Simulation summary

Task: estimate the DFT (r2SCAN) result for an O atom (bonded to 2 In, 1 Ga and 1 Zn; 3.68 Å from the defect) at interstitial H (charge -1; as H on metal; nearest metals Zn at 1.7 Å, Zn at 1.7 Å, Zn at 2.6 Å, Zn at 2.8 Å and Zn at 3.3 Å) in InGaZnO4 in the amorphous state (remark: such values missed their lab check; a learned potential made the glass; usually not the lowest form at this charge; includes a lasting rearrangement of the glass).
Answer: ¹⁷O quadrupolar coupling constant C_Q -1.75 MHz and η_Q 0.83